Formula  Symmetry  Case  Theory  Remark  Isotropic ¹⁷⁷Hf hyperfine coupling a [MHz]  Axial ¹⁷⁷Hf hyperfine coupling b (A∥ = a + 2b) [MHz]
monoclinic HfO2  P21/c  Al on Hf's site next to Ta on Hf's site, charge +1, spin 1/2, about C1 symmetry, nucleus: Hf with 7 O at 2.03 to 2.28 Å, 2.28 Å from the atom with the most spin  PBEsol on HSE06 geometries  a lower, rearranged state exists; the isotropic part lacks core polarization  -12.6  -0.49